## CsAuNpTe3 [Cmcm]
r2SCAN+rVV10 results
a-axis hole mass mh,a: 0.50 m_0
hole eff. mass (c direction): 2.6 m_0

## AmP3O9 [C222_1]
r2SCAN meta-GGA results
hole eff. mass (c direction): 34 m_0
effective mass of holes in the b direction: 49 m_0

## Na6NiO4 [Cc]
r2SCAN+U results
hole eff. mass (14° from bc-plane normal): 3.6 m_0
effective mass of holes in the b direction: 15 m_0
hole effective mass at 14 degrees from the crystallographic c direction: 32 m_0

## AgCuBr2 [Cm]
r2SCAN+rVV10 results
effective mass of holes in the b direction: 0.66 m_0
mh* (⊥ bc plane): 4.3 m_0
hole eff. mass (c direction): 20 m_0

## Cu2FeInSe4 [I-42m]
r2SCAN meta-GGA results
mh* (ab plane): 1.6 m_0
hole eff. mass (c direction): 0.68 m_0

## BiAlF6 [R-3]
r2SCAN meta-GGA results
mh* (ab plane): 16 m_0
hole eff. mass (c direction): 4.3 m_0

## TlVAsI6 [P312]
r2SCAN+U+rVV10 results
mh* (ab plane): 6.9 m_0
hole eff. mass (c direction): 6.6 m_0

## NaLiLa2S4 [Imma]
r2SCAN meta-GGA results
a-axis hole mass mh,a: 1.9 m_0
hole eff. mass (c direction): 2.4 m_0
effective mass of holes in the b direction: 2.9 m_0

## C22H18CuLu2N2O18 [P-1]
r2SCAN+rVV10 results
hole eff. mass (2° from [1−10]): 16 m_0
hole eff. mass (13° from [110]): 26 m_0

## Tl4NpTe4 [C2/m]
r2SCAN+rVV10 results
effective mass of holes in the b direction: 0.46 m_0
hole effective mass at 6° from the a axis: 0.60 m_0
mh* (6° from c*): 3.4 m_0

## CuMg2O3 [C2/m]
r2SCAN meta-GGA results
effective mass of holes in the b direction: 3.5 m_0
mh* (24° from c*): 3.6 m_0
hole effective mass at 24° from the a axis: 6.9 m_0

## PbSbO2At [Cmcm]
r2SCAN meta-GGA results
hole eff. mass (c direction): 0.36 m_0
a-axis hole mass mh,a: 0.47 m_0

## TlScCr2O8 [P-3m1]
r2SCAN meta-GGA results
mh* (ab plane): 2.0 m_0
hole eff. mass (c direction): 27 m_0

## Li10N3Cl [P-6m2]
r2SCAN meta-GGA results
mh* (ab plane): 2.5 m_0
hole eff. mass (c direction): 3.0 m_0

## Ba3Sr9Al4O16F4 [P422]
r2SCAN meta-GGA results
mh* (ab plane): 2.8 m_0
hole eff. mass (c direction): 1.6 m_0

## TlCdO(AsO4) [C2/c]
r2SCAN meta-GGA results
hole eff. mass (6° from [101]): 1.5 m_0
effective mass of holes in the b direction: 1.5 m_0
hole eff. mass (6° from [10−1]): 4.1 m_0